{"formula": "PdRhMnGe", "sg": "#119", "xc": "r²SCAN", "field gradient Vzz (Mn) [×10²¹ V/m²]": 0.64, "field gradient's asymmetry (Mn)": 0.00, "quadrupole coupling size (Mn) [MHz]": 5.11, "highest NQR line (Mn) [MHz]": 1.53, "field gradient Vzz (Rh) [×10²¹ V/m²]": 0.37, "field gradient's asymmetry (Rh)": 0.87}
{"formula": "Cr3AlFeMgO8", "sg": "#1", "xc": "r2SCAN+U", "computed band gap [eV]": 2.5}